r²SCAN+U run on Cl₂CrF₂Li (space group P4̄2₁m) finished: ΔE_f = -2.27 eV/atom
PBE run on T′-lanthanum cuprate finished: calculated electronic band gap = 0.00 eV
r²SCAN+U run on Fe2O3 (space group Ima2) finished: ΔE_f = -1.64 eV/atom; vs measured: Fe2O3 (haematite, R-3c): formation enthalpy = -824.2 kJ/mol, or -1.708 eV/atom (298.15 K)
r²SCAN+rVV10 run on SbSe₂Tl (space group P1̄) finished: K_0 = 26 GPa
PBE run on BiLaTe₃ (space group R3m) finished: atomic volume = 38.7 A^3/atom
r2SCAN run on La₂Sb₄Yb (space group P4̄m2) (remark: the magnetic order is undecided) finished: site magnetic moment (max.) = 0.27 Bohr magnetons, μ_0M_s = 0.01 T, magnitude of the spin polarization at the Fermi level = 79 %, ferromagnetic stabilization energy relative to the lowest competing magnetic order = 0.0 meV per magnetic atom
r²SCAN+U+rVV10 run on Cl₃MoRb (space group C2/c) finished: site magnetic moment (max.) = 2.74 Bohr magnetons, μ_0M_s = 0.00 T, ferromagnetic stabilization energy relative to the lowest competing magnetic order = -55 meV per magnetic atom
r2SCAN run on CO₂PU₄ (space group C2/m) finished: calculated density = 12.77 g cm⁻³, decomposition energy (negative if stable) = 122 meV/atom, atomisation energy per atom = 6.50 eV/atom, electronic density of states at the Fermi level N(E_F) = 0.85 per eV per atom